PBE gives the (010) surface of ZrWGe2Si2 (Amm2) (7.1 Å film) a D(E) averaged from about 0.2 eV below to about 0.2 eV above E_F of 0.691 states/eV per atom.
PBE gives an ordered W₀.₅Mo₀.₅(100) slab (Cmmm, No. 65) (11.0 Å film) a D(E) averaged from about 0.2 eV below to about 0.2 eV above E_F of 0.888 states/eV per atom.
PBE gives a KFeSe₂(001) slab (C2/c, No. 15) (10.4 Å film) (remark: not the ground state; doubtful) a D(E) averaged from about 0.2 eV below to about 0.2 eV above E_F of 0.552 states/eV per atom.
r²SCAN predicts that Rh (Fm-3m) has a D(E) averaged from about 0.2 eV below to about 0.2 eV above E_F of 1.212 states/eV per atom and a Fermi velocity averaged over the Fermi surface of 6.510 10⁵ m/s.
PBEsol gives a NiAs-type NiBi(10-10) slab (3.6 Å film) a D(E) averaged from about 0.2 eV below to about 0.2 eV above E_F of 1.317 states/eV per atom.
PBEsol predicts that a Ni₂MnGa(100) slab (I4/mmm, No. 139) (5.6 Å film) has a D(E) averaged from about 0.2 eV below to about 0.2 eV above E_F of 0.684 states/eV per atom, a spin polarization near E_F of -29.71 % and a maximum local spin moment of 3.756 μB.
LDA gives a sheet of tetragonal FeTe (P4/nmm) (1 layer) (remark: doubtful) a D(E) averaged from about 0.2 eV below to about 0.2 eV above E_F of 0.724 states/eV per atom and a spin polarization near E_F of -19.77 %.
LDA predicts that PdZnAl4 (I422) has a D(E) averaged from about 0.2 eV below to about 0.2 eV above E_F of 0.365 states/eV per atom.
PBEsol predicts that CuAl₃ (R-3m, No. 166) (remark: doubtful) has a D(E) averaged from about 0.2 eV below to about 0.2 eV above E_F of 0.422 states/eV per atom and a Fermi velocity averaged over the Fermi surface of 8.700 10⁵ m/s.
r2SCAN+D4 predicts that Th₂Ga (I4/mcm, No. 140) has a D(E) averaged from about 0.2 eV below to about 0.2 eV above E_F of 0.874 states/eV per atom.
PBEsol predicts that Ti2ZnSn (Pmmm) has a D(E) averaged from about 0.2 eV below to about 0.2 eV above E_F of 0.764 states/eV per atom.
LDA gives a PtGe₂(010) slab (Pnnm, No. 58) (6.2 Å film) a D(E) averaged from about 0.2 eV below to about 0.2 eV above E_F of 0.494 states/eV per atom.
PBE gives a FePd(11-20) slab (R-3m, No. 166) (5.3 Å film) a D(E) averaged from about 0.2 eV below to about 0.2 eV above E_F of 0.855 states/eV per atom, a spin polarization near E_F of -68.58 % and a maximum local spin moment of 3.114 μB.
AM05 gives a (0001) film of La3Sc (about 8 Å thick) a D(E) averaged from about 0.2 eV below to about 0.2 eV above E_F of 1.952 states/eV per atom.
rev-vdW-DF2 predicts that Ni2P2As3F3 (Cm) (remark: doubtful) has a D(E) averaged from about 0.2 eV below to about 0.2 eV above E_F of 0.246 states/eV per atom.
PBEsol predicts that a ZrTiNiSi₃(010) slab (Amm2, No. 38) (7.4 Å film) has a D(E) averaged from about 0.2 eV below to about 0.2 eV above E_F of 0.704 states/eV per atom.